Compound; Case; Method; Remark; Migration barrier Em, [100] direction [eV]; Migration barrier Em, [010] direction [eV]; Lowest-direction migration energy relative to bulk [eV]; Migration barrier in the easiest direction minus the bulk's, plus the segregation energy [eV]
diffusion of the interstitial N along the coincidence interface of B20 CoSi(001) with Ti-terminated TiN(111); commensurate 6:15 interface supercell, rotated 0°, TiN strained 1.5%/-2.4%; r2SCAN meta-GGA; "this method missed its lab check; an idealized interface; the host has moments that may be an artifact; not relaxed in its magnetic state; r2SCAN probably overstates its magnetism; the interface was relaxed in a higher electronic state"; 1.53; 1.79; 0.44; -3.23